Computed values

formula; case; functional; remark; binding energy per atom against isolated adatoms (positive if bound) [eV]; energy to detach one atom as an isolated adatom [eV]; energy per atom relative to the bulk metal [eV]; binding energy per atom against free atoms (positive if bound) [eV]; energy to split into adsorbed clusters of 2 and 2 atoms [eV]
Zn_4 cluster on α-cristobalite SiO2(101) with 4.9 single silanols per nm²; lowest-energy structure found, unreacted with the surface; r2SCAN+rVV10; this method missed its lab check; 0.34; 0.87; 1.19; 0.50; 1.07